Calculated properties

According to ωB97M-V/SMD//B3LYP-D4, the first intermediate in the aqueous cleavage of the Ge-Ge bond of Ge(OH)3-GeH3 (a cluster model of germanium) by water (helped by H3PO4) (3 further explicit waters, etchant at 1 mol/L, associative path; at this point: adduct) has a Ge–Ge(leaving group) Wiberg bond index of 0.91, an intrinsic atomic orbital partial charge on the central germanium atom of 1.30 e and a leaving Ge atom charge (IAO) of 0.33 e.
According to ωB97M-V//ωB97X-D3(BJ), the gas-phase dissociative ionization e⁻ + InMe(NMe2)2 → InMe(NMe2) + NMe2⁺ (rearranged) + 2 e⁻ (remark: not checked against measurements) has a thermochemical threshold E_th(0 K) of 8.25 eV.
At the r2SCAN+rVV10 level, AlN (wurtzite), Zn content 16.7% and Hf content 16.7% of cation sites ((0001) film at 0% biaxial strain, one quasi-random Al32Zn8Hf8N48 cell, uniform polarization reversal through the layered hexagonal structure) (remark: not checked against measurements) shows an energy barrier for polarization reversal of 316.9 meV per formula unit, a total energy change on polarization reversal with the dopant configuration frozen of -8.1 meV per formula unit and a switched charge density along c divided by two (P_s) of 120.5 μC/cm2.
According to harmonic transition-state theory on optB88-vdW//rev-vdW-DF2, the elementary step O2* → 2O* on the Rh(100) surface (remark: the same calculation in rev-vdW-DF2 missed its lab check on barriers; it probably has a faster way to split; the saddle is mainly another motion than the bond's breaking) has a decadic logarithm of the forward rate coefficient in s⁻¹ at 200 °C of 12.0, a decadic logarithm of the forward rate coefficient in s⁻¹ at 300 °C of 12.1, a decadic logarithm of the forward rate coefficient in s⁻¹ at 400 °C of 12.1, a log10(k_rev/s⁻¹) at 300 °C, per site at unit coverages of -9.9 and a log10 of the reactive sticking coefficient at 300 °C of 0.0.
At the HSE06 level, the Si–vacancy pair (Si_Ge–V_Ge) in diamond-cubic germanium (net spin 1 μB at charge -1 and 2 μB at charge -2) (remark: the spin is unsure; the pair isn't bound at some charges; such values missed their lab check) shows a reorganization energy in charge state -1, from the optimized geometry of charge state -2 of 0.05 eV, a S_HR in charge state -1, from the geometry of charge state -2 of 6.3, an energy of the effective phonon mode at charge -1, 1D configuration coordinate for the -1/-2 transition of 8 meV, a reorganization energy in charge state -2, from the optimized geometry of charge state -1 of 0.10 eV, a S_HR in charge state -2, from the geometry of charge state -1 of 12 and an energy of the effective phonon mode at charge -2, 1D configuration coordinate for the -1/-2 transition of 8 meV.
According to rev-vdW-DF2, SiHCH3(a) → SiCH3(a) + H(a) on Ti5Si3(0001)-Si/Ti (remark: not checked against measurements; the program warned about an electronic state) has a reaction energy for separately adsorbed reactants and products of -0.84 eV.
According to r2SCAN+rVV10, a BaTiO3-based perovskite alloy with 1 Ca on the Ba sublattice and 1 Zr on the Ti sublattice per 8 formula units (one quasi-random cell, stress-free, space group R3m) (remark: not checked against measurements) has a normalised weight w_O at the valence band edge of 0.99, a Ti character of the CBM of 0.87 and an O character of the CBM of 0.10.
At the r2SCAN ΔSCF level, the Ti-N pair (Ti_Si–N_i) in 4H-silicon carbide (4H polytype, charge -1, on the Si site with 4 C at 1.88 to 1.89 Å and the C site with 4 Si at 1.88 to 1.90 Å, atom: Ti with 1 N at 1.83 Å and 4 C at 2.03 to 2.10 Å, part of the defect) (remark: such values missed their lab check, which had only other elements) shows a ΔE_B(Ti 2p) relative to Ti_Si (q = 0) of -1.40 eV, an initial-state contribution to the Ti 2p core-level shift relative to substitutional Ti on the Si site in charge state 0 of -1.39 eV and a final-state contribution to the Ti 2p core-level shift relative to Ti on the Si site in charge state 0 of -0.01 eV.